Simulation summary

vacant O site with H and F introduced, near the interface of amorphous SiO<sub>2</sub> on amorphous InGaZnO<sub>4</sub>, in the amorphous InGaZnO<sub>4</sub>, 1.3 Å away from interface 1 by r²SCAN (remark: one site in one model; a lower structure may be missing; not checked against measurements) => passivation reaction energy (negative if exothermic) exchanging atoms with H2 molecules and F2 molecules (Fermi level at mid-gap of amorphous InGaZnO4) -4.96 eV, passivation reaction energy (negative if exothermic) from HF (Fermi level at mid-gap of amorphous InGaZnO4) -2.14 eV